Calculated properties

formula	case	functional	mean Bader charge of Ga [e]	mean Bader charge of Zr [e]	mean Bader charge of O [e]
polar orthorhombic (Pca21) ZrO2 with Ga on 6.25% of the cation sites and compensating vacancies on 1.56% of the O sites	coherent with the (001) plane of the polar phase at -3% biaxial strain, in its own most stable orientation, one SQS supercell (Zr30Ga2O63)	r2SCAN+rVV10	2.01	2.68	-1.34